## tetragonal Sn<sub>2</sub>TiO<sub>4</sub> (space group P4<sub>2</sub>/mbc), Ta<sub>Sn</sub>, 1 of 8 replaced
PBEsol results
remark: doubtful: the cell isn't fully relaxed
substitution energy: 0.5 eV

## monoclinic In<sub>2</sub>ZrSe<sub>3</sub> (space group P2<sub>1</sub>/m), S<sub>Se</sub> (3-fold site), 1 of 12 replaced
vdW-DF-cx results
remark: doubtful: it includes the strain energy of another functional's geometry
substitution energy: -0.5 eV

## monoclinic ordered Hf<sub>0.5</sub>Zr<sub>0.5</sub>S<sub>0.75</sub>Se<sub>1.25</sub> (space group Pm), In<sub>Zr</sub> (next to 1 S and 5 Se), 1 of 4 replaced
PET-OMat-S+D3(BJ) (machine-learned potential) results
substitution energy: 3.9 eV

## trigonal Al<sub>4</sub>N<sub>2</sub>PAs (space group P3m1), C<sub>As</sub>, 1 of 4 replaced
rev-vdW-DF2 results
remark: doubtful: it includes the strain energy of another functional's geometry
substitution energy: -0.8 eV